First-principles data

When K2PbZnAs2 (P-6m2) is calculated with r2SCAN, the ΔE_f is -0.30 eV atom⁻¹.
When TiCrPt4 (No. 194) is calculated with PBE, the ΔE_f is -0.24 eV atom⁻¹.
When KLi2BN2 (I4/mmm) is calculated with r2SCAN, the ΔE_f is -0.91 eV atom⁻¹.
When NbTi2VSi4 (No. 47) is calculated with PBE, the ΔE_f is -0.41 eV atom⁻¹.
We ran MACE-MPA-0 (machine-learned potential) on LuGaSn (No. 74) and found that its ΔE_f is -0.32 eV atom⁻¹.
We ran r2SCAN on TaRuCoNi (No. 216) (remark: doubtful: it includes the strain energy of another functional's geometry) and found that its ΔE_f is -0.04 eV atom⁻¹.
When TlSe-type In0.5Ga0.5Te is calculated with PET-MAD-S 1.6 (machine-learned potential) (remark: doubtful: it includes the strain energy of another functional's geometry), the ΔE_f is -0.37 eV atom⁻¹.
When Sc2CrSiN4 (No. 187) is calculated with PW91 (remark: doubtful: it includes the strain energy of another functional's geometry), the ΔE_f is -0.79 eV atom⁻¹.
We ran SevenNet-l3i5 (machine-learned potential) on NaLaZr2O6 (P4/mmm) and found that its ΔE_f is -3.09 eV atom⁻¹.
We ran PBEsol on BaSrCrBiSe6 (No. 216) (remark: doubtful: it includes the strain energy of another functional's geometry) and found that its ΔE_f is -0.75 eV atom⁻¹.
We ran PET-OMat-S (machine-learned potential) on NiAgIn2 (No. 12) and found that its ΔE_f is -0.05 eV atom⁻¹.
When NbS2 (P-3m1) is calculated with PBE+D3(BJ), the ΔE_f is -1.14 eV atom⁻¹. When NbS2 (phase not stated) is measured, the formation enthalpy is -356 kJ/mol (298.15 K).